Simulation summary

FeTiO₃ (P1) by r2SCAN+U => maximum local moment m_max 3.37 μB, energy change from FM to the most stable non-FM ordering -27.8 meV per magnetic atom; vs observed: FeTiO3 (R-3): ordered moment = 4 μB (for Fe, approximate, neutron diffraction)
Mo₄O₁₁ (Pc) by r2SCAN+U (remark: the magnetic order is undecided) => maximum local moment m_max 1.32 μB
Cd₄MnSe₅ (I-4) by r2SCAN+rVV10 => maximum local moment m_max 4.29 μB, volume magnetization μ0M 0.00 T, energy change from FM to the most stable non-FM ordering -4 meV per magnetic atom
Ca₂LaAu (Pmn2₁) by DFT (r2SCAN) => maximum local moment m_max 0.09 μB, volume magnetization μ0M 0.03 T, absolute DOS spin polarization at EF 4 %, energy change from FM to the most stable non-FM ordering 7 meV per magnetic atom